Simulation summary

At the r²SCAN+rVV10 level, Hf0.56Si0.27Al0.17O1.748N0.112 glass (remark: a learned potential made the glass; this method failed its lab check; its conductivities tend to be low) shows a κAF at 600 K of 0.886 W/(m·K).
According to r²SCAN+rVV10, (TiO2)0.35(TeO2)0.65 glass (remark: a learned potential made the glass; this method failed its lab check; its conductivities tend to be low) has a κAF at 100 K of 0.343 W/(m·K), a κAF at 150 K of 0.459 W/(m·K), a κAF at 200 K of 0.542 W/(m·K), a κAF at 250 K of 0.603 W/(m·K), a κAF at 400 K of 0.703 W/(m·K) and a κAF at 500 K of 0.735 W/(m·K).
At the r²SCAN+rVV10 level, (HfO2)0.507(Nb2O5)0.204(Y2O3)0.204(SiO2)0.085 glass (remark: a learned potential made the glass; this method failed its lab check; its conductivities tend to be low) shows a κAF at 100 K of 0.405 W/(m·K), a κAF at 150 K of 0.563 W/(m·K), a κAF at 200 K of 0.677 W/(m·K), a κAF at 250 K of 0.760 W/(m·K), a κAF at 400 K of 0.892 W/(m·K) and a κAF at 500 K of 0.933 W/(m·K).
At the r²SCAN+rVV10 level, amorphous Sb39Se28S19Te14 (remark: a learned potential made the glass; this method failed its lab check; its conductivities tend to be low) shows a κAF at 600 K of 0.174 W/(m·K).
At the r²SCAN+rVV10 level, (TiO2)0.947(Bi2O3)0.053 glass (remark: a learned potential made the glass; this method failed its lab check; its conductivities tend to be low) shows a κAF at 100 K of 0.480 W/(m·K), a κAF at 150 K of 0.717 W/(m·K), a κAF at 200 K of 0.891 W/(m·K), a κAF at 250 K of 1.01 W/(m·K), a κAF at 400 K of 1.21 W/(m·K) and a κAF at 500 K of 1.28 W/(m·K).
According to r²SCAN+rVV10, (Al2O3)0.504(HfO2)0.496 glass (remark: a learned potential made the glass; this method failed its lab check; its conductivities tend to be low) has a κAF at 600 K of 1.23 W/(m·K).
According to r²SCAN+rVV10, Sb43Se57 glass (at.%) (remark: a learned potential made the glass; this method failed its lab check; its conductivities tend to be low) has a κAF at 100 K of 0.174 W/(m·K), a κAF at 150 K of 0.186 W/(m·K), a κAF at 200 K of 0.191 W/(m·K), a κAF at 250 K of 0.194 W/(m·K), a κAF at 400 K of 0.197 W/(m·K) and a κAF at 500 K of 0.197 W/(m·K).